Crystal  Space group  System  Theory  E_vac − E_VBM [eV]
ordered CdTe0.5Se0.5(10-12) surface  #156  terminated by half a plane of Cd, with Se beneath, from the bulk band edges  r2SCAN+rVV10  5.72
As2S2Se(101) surface  #14  AsSeS-terminated, with As2S2 beneath, from the bulk band edges  hybrid DFT (HSE06)  6.21
CaLa2PtO6  P21/c  (10-1) surface, ending in O over O, O and La, from the bulk band edges  DFT (r2SCAN)  4.75
F3InZn(010) surface  #63  In-terminated, with 2 F beneath, from the bulk band edges  r2SCAN+rVV10  4.49
BaF7FeMn(011) surface  #14  F-terminated, with F, half a plane of F and BaFeF beneath, from the bulk band edges  r2SCAN+U  6.26
hafnium tungstate (HfW2O8)  #164  (0001) surface, O-terminated, with W beneath, from the bulk band edges  r2SCAN+rVV10  9.40
BaIn2Te2S2  Cccm  (011) surface, ending in Te over S, from the bulk band edges  r2SCAN+rVV10  5.94
Al2CuF2O7Si2(010) surface  #62  F-terminated, with Al beneath, from the bulk band edges  hybrid DFT (HSE06)  10.84
O6SiSrTe(11-20) surface  #149  O-terminated, with O and O beneath, from the bulk band edges  hybrid DFT (HSE06)  8.83
Cu3PSe3S  Cm  (010) surface, ending in half a plane of CuSe over CuSe, from the bulk band edges  hybrid DFT (HSE06)  5.66
B2S4Sn(010) surface  #14  S-terminated, with B beneath, from the bulk band edges  DFT (r2SCAN)  5.69
rubidium copper trichloride (RbCuCl3)  #15  (001) surface, Cl-terminated, with Cu beneath, from the bulk band edges  hybrid DFT (HSE06)  8.45
BaF4(101) surface  #11  terminated by 0.5 F (out of 2 F), with 1.5 F (out of 2 F) and Ba beneath, from the bulk band edges  hybrid DFT (HSE06)  8.89
thallium(I) arsenate (Tl3AsO4)  #173  (13-40) surface, terminated by half a plane of Tl2O2, with 2 Tl, AsO3, half a plane of Tl2O2 and 2 Tl beneath, from the bulk band edges  DFT (r2SCAN)  5.54
Cu2CdSnSeS3  Cm  (010) surface, ending in CdSnSeS over CuS, from the bulk band edges  hybrid DFT (HSE06)  5.60
Ba3Bi2O16P4(110) surface  #15  terminated by O (out of 3 O), with 2 O (out of 3 O) and Ba beneath, from the bulk band edges  DFT (r2SCAN)  6.43
monoclinic strontium cobalt tungstate(001) surface  -  O-terminated, with 2 Sr beneath, from the bulk band edges  r2SCAN+U  3.84
Gd2O7V2(001) surface  #5  O-terminated, with V beneath, from the bulk band edges  r2SCAN+U  6.80
bismuth sulfate (Bi2(SO4)3)  #15  (001) surface, Bi-terminated, with O beneath, from the bulk band edges  hybrid DFT (HSE06)  8.14
kesterite BeCu2Se4Sn(103) surface  -  terminated by half a plane of Sn, with Se beneath, from the bulk band edges  hybrid DFT (HSE06)  5.48
ordered Ga0.25Al0.75N(010) surface  #6  GaAlN2-terminated, with Al2N2 beneath, from the bulk band edges  DFT (r2SCAN)  6.26
calcium ferrite-type strontium scandate(001) surface  -  O-terminated, with SrO beneath, from the bulk band edges  DFT (r2SCAN)  5.66
sodium stannate trihydrate (Na2Sn(OH)6)  #148  (10-11) surface, OH-terminated, with Na beneath, from the bulk band edges  r2SCAN+rVV10  5.56
wollastonite (calcium metasilicate)  #2  (010) surface, Si-terminated, with CaO beneath, from the bulk band edges  hybrid DFT (HSE06)  6.65